Calculated properties

the aqueous equilibrium [As(HPO4)(OH)4]⁻ + H3PO4 ⇌ [As(H2PO4)2(OH)4]⁻, ligand, in any protonation state: phosphate; LC-ωPBE-D3(BJ)/SMD//B3LYP-D4 with no outer waters (remark: not checked against measurements, and ωB97M-V/SMD's mean absolute error on binding constants is 9.3 log units); common logarithm of the reaction equilibrium constant at 25 °C 1.0
ligand-exchange equilibrium [Zr(OH)4(H2O)2] + C3H7NO2 ⇌ [Zr(C3H7NO2)(OH)4(H2O)] + H2O in water, ligand, in any protonation state: β-alaninate; r2SCAN-D4/SMD//B3LYP-D4 with no outer waters (remark: not checked against measurements, and ωB97M-V/SMD's mean absolute error on binding constants is 9.3 log units); common logarithm of the reaction equilibrium constant at 25 °C 3.5
association equilibrium [WO4]²⁻ + C9H7NO ⇄ [WO3(C9H6NO)(OH)]²⁻ in aqueous medium, ligand, in any protonation state: 8-hydroxyquinolinate; r2SCAN-D4/SMD//B3LYP-D4 with 12 explicit outer waters (remark: not checked against measurements, and ωB97M-V/SMD's mean absolute error on binding constants is 2.5 log units); common logarithm of the reaction equilibrium constant at 25 °C 4.8
the aqueous equilibrium [Hf(OH)4(H2O)2] + C7H5NO4 ⇌ [Hf(C7H3NO4)(OH)2(H2O)2] + 2 H2O, ligand, in any protonation state: dipicolinate; PBE0-D3(BJ)/SMD//B3LYP-D4 with no outer waters (remark: not checked against measurements, and ωB97M-V/SMD's mean absolute error on binding constants is 9.3 log units); common logarithm of the reaction equilibrium constant at 25 °C 18.8
aqueous ligand substitution [TeO(C2H3O2)(OH)4]⁻ + C2H4O2 → [TeO(C2H3O2)2(OH)3]⁻ + H2O, ligand, in any protonation state: acetate; r2SCAN-D4/SMD//B3LYP-D4 with 12 explicit outer waters (remark: not checked against measurements, and ωB97M-V/SMD's mean absolute error on binding constants is 2.5 log units); common logarithm of the reaction equilibrium constant at 25 °C -5.1
reaction [Si(C3H2O4)(OH)4]²⁻ + C3H4O4 ⇌ [Si(C3H2O4)2(OH)2]²⁻ + 2 H2O in aqueous solution, ligand, in any protonation state: malonate; ωB97M-V/C-PCM//B3LYP-D4 with no outer waters (remark: not checked against measurements, and ωB97M-V/SMD's mean absolute error on binding constants is 9.3 log units); common logarithm of the reaction equilibrium constant at 25 °C 7.1
ligand-exchange equilibrium [Mo(OH)4(H2O)2] + C2H4O2 ⇌ [Mo(C2H3O2)(OH)3(H2O)2] + H2O in water, ligand, in any protonation state: acetate; ωB97M-V/SMD//B3LYP-D4 with 12 explicit outer waters (remark: not checked against measurements, and ωB97M-V/SMD's mean absolute error on binding constants is 2.5 log units); common logarithm of the reaction equilibrium constant at 25 °C 2.5; ΔrG⦵(25 °C) -14.0 kJ mol⁻¹
formation of [WO2(C9H6NO)(OH)2]⁻ from [WO3(OH)]⁻ and C9H7NO in water, ligand, in any protonation state: 8-hydroxyquinolinate; r2SCAN-D4/SMD//B3LYP-D4 with 12 explicit outer waters (remark: not checked against measurements, and ωB97M-V/SMD's mean absolute error on binding constants is 2.5 log units); common logarithm of the reaction equilibrium constant at 25 °C 8.4
aqueous ligand substitution [WO2(C2HO4)(C2O4)(H2O)]⁻ + C2H2O4 → [WO(C2HO4)(C2O4)2(H2O)]⁻ + H2O, ligand, in any protonation state: oxalate; PBE0-D3(BJ)/SMD//B3LYP-D4 with no outer waters (remark: not checked against measurements, and ωB97M-V/SMD's mean absolute error on binding constants is 9.3 log units); common logarithm of the reaction equilibrium constant at 25 °C -4.3
reaction [Hf(OH)6]²⁻ + C7H6O3 ⇌ [Hf(C7H4O3)(OH)4]²⁻ + 2 H2O in aqueous solution, ligand, in any protonation state: salicylate; DLPNO-CCSD(T)/CBS//B3LYP-D4 plus ωB97M-V/SMD solvation with no outer waters (remark: not checked against measurements, and ωB97M-V/SMD's mean absolute error on binding constants is 9.3 log units); common logarithm of the reaction equilibrium constant at 25 °C 16.4
aqueous ligand substitution [Ge(OH)5]⁻ + C6H6O → [Ge(C6H5O)(OH)4]⁻ + H2O, ligand, in any protonation state: phenolate; DLPNO-CCSD(T)/CBS//B3LYP-D4 plus ωB97M-V/SMD solvation with no outer waters (remark: not checked against measurements, and ωB97M-V/SMD's mean absolute error on binding constants is 9.3 log units); common logarithm of the reaction equilibrium constant at 25 °C 0.2
ligand-exchange equilibrium [Pt(OH)4(H2O)2] + C3H4N2 ⇌ [Pt(C3H4N2)(OH)4(H2O)] + H2O in water, ligand, in any protonation state: imidazole; r2SCAN-D4/SMD//B3LYP-D4 with no outer waters (remark: not checked against measurements, and ωB97M-V/SMD's mean absolute error on binding constants is 9.3 log units); common logarithm of the reaction equilibrium constant at 25 °C 11.5